Calculated properties

Formula; Symmetry; System; Functional; Result
NbPd14Ag; P4/mmm; -; DFT (r2SCAN); "average net Bader charge per Nb atom 1.59 e; average net Bader charge per Pd atom -0.12 e; average net Bader charge per Ag atom 0.16 e"
Ba6BiSb2P; P2_1/c, No. 14; -; r2SCAN+rVV10; "effective mass mn* for electrons 13° away from [10−1] 0.26 mₑ; effective mass of electrons in the plane perpendicular to that direction 0.31 mₑ"
Mg3Ni2Rh; P-3m1; -; DFT (r2SCAN); "Re εr at 633 nm wavelength -11; imaginary dielectric function ε2(633 nm) 14"
Sn4TeSe3; Pm; -; r2SCAN+rVV10; "average Bader volume per Sn atom 25.0 Å³; average Bader volume per Te atom 35.6 Å³; average Bader volume per Se atom 30.9 Å³"
CsCaPuBr6; P-31c, No. 163; -; r2SCAN+U; "average Bader volume per Cs atom 41.2 Å³; average Bader volume per Ca atom 13.9 Å³; average Bader volume per Pu atom 21.7 Å³; average Bader volume per Br atom 43.9 Å³"
Rb2Zn3ScF12; R-3m, No. 166; -; DFT (r2SCAN); "Zn–F nearest-neighbor distance 1.93 Å; Sc–F nearest-neighbor distance 2.01 Å; Rb–F nearest-neighbor distance 3.11 Å"
Sr5Mg24; I-43m, No. 217; -; DFT (r2SCAN); "shortest Mg–Mg distance 2.97 Å; Sr–Mg nearest-neighbor distance 3.39 Å"
Tl4CeY3Se8; R-3m, No. 166; -; r2SCAN+rVV10; computed fundamental gap including spin–orbit effects 0.86 eV
Ba2Mg4GaGe3; P-4m2; -; DFT (r2SCAN); "per-atom electron population of the occupied Ge(4s) states 1.7; EF-referenced center of mass of the occupied Ge 4s partial DOS -7.93 eV; per-atom electron population of the occupied Ge(4p) states 4.1; EF-referenced center of mass of the occupied Ge 4p partial DOS -1.65 eV"
Ba6Sn7S20; C2/c; -; r2SCAN+rVV10; "Sn–S nearest-neighbor distance 2.34 Å; Ba–S nearest-neighbor distance 3.09 Å"
CaScTaIr2; I-4m2, No. 119; -; DFT (r2SCAN); "average Bader volume per Ca atom 14.2 Å³; average Bader volume per Sc atom 10.7 Å³; average Bader volume per Ta atom 18.0 Å³; average Bader volume per Ir atom 30.9 Å³"
Y2Ta2C3; C2/m; -; DFT (r2SCAN); "free-carrier plasma frequency 3.25 eV; square root of the mean-square Fermi velocity 3.80 ×10⁵ m/s; ρλ 19.8 ×10⁻¹⁶ Ω m²; minimum plasma frequency 2.10 eV; highest plasma frequency ωp in any direction 4.38 eV; ρλ product along the best axis 11.0 ×10⁻¹⁶ Ω m²"
K2Au2USe4; C2/m, No. 12; -; r2SCAN+rVV10; "effective valence band density of states (300 K) 4.5e+19 cm⁻³; spacing between the uppermost valence band and the next one of like spin 0.36 eV; energy spacing ΔE between the α- and β-spin valence-band tops 0.30 eV"
BiWSbO6; C2, No. 5; -; DFT (r2SCAN); "electron effective mass for density of states calculations 4.0 mₑ; electron effective density of states (Nc) at 300 K 2e+20 cm⁻³; energy separation between the two lowest conduction bands 0.72 eV; effective hole mass 2.6 mₑ; mdh* 4.0 mₑ; effective valence band density of states (300 K) 2e+20 cm⁻³"
BaYCo4P4; P4/mmm, No. 123; -; DFT (r2SCAN); interband ε2 averaged over 800–2500 nm 26
MnIrAsO6; P-31c, No. 163; -; r2SCAN+U; "magnitude of the As quadrupole coupling constant 19.6 MHz; highest ν_NQR(As) 9.78 MHz; principal component of the electric field gradient at the oxygen site -10.4 ×10²¹ V/m²; asymmetry parameter η of the O EFG tensor 0.45; magnitude of the O quadrupole coupling constant 6.45 MHz; highest ν_NQR(O) 1.87 MHz"
C5H4CuN2O4; P2_1/c, No. 14; -; r2SCAN+rVV10; "average net Bader charge per Cu atom 1.25 e; average net Bader charge per C atom 1.07 e; average net Bader charge per O atom -1.22 e; average net Bader charge per N atom -1.33 e; average net Bader charge per H atom 0.23 e"
MgOsO4; Cmmm, No. 65; -; DFT (r2SCAN); splitting of the top two valence bands 1.72 eV
SrZnS2; Pnma; -; DFT (r2SCAN); "average net Bader charge per Sr atom 1.55 e; average net Bader charge per Zn atom 0.93 e; average net Bader charge per S atom -1.24 e"
LiCuGa2Se4; I-42m; -; DFT (r2SCAN); "hole eff. mass (ab plane) 0.83 mₑ; c-axis hole effective mass 1.1 mₑ"
Pa2PoO7; R-3m, No. 166; -; DFT (r2SCAN); computed lowest direct energy gap with spin–orbit effects 2.67 eV
AlSBr; Pca2_1, No. 29; -; r2SCAN+SOC; "VB spin splitting 220 meV; energy separation of the spin-split conduction bands 0.00 meV"
K2ZnSbH; P2_1/m, No. 11; recoil-free γ-ray resonance absorption by antimony-121; r2SCAN+rVV10; "Sb Mössbauer isomer shift with respect to InSb 1.14 mm/s; eQV_zz(Sb) -4.91 mm/s; principal component of the electric field gradient at the antimony site 11.2 ×10²¹ V/m²; asymmetry parameter η of the Sb EFG tensor 0.41"
Cs3NaCr2Cl9; P-3m1; -; r2SCAN+U+rVV10; Cr local moment 3.12 μ_B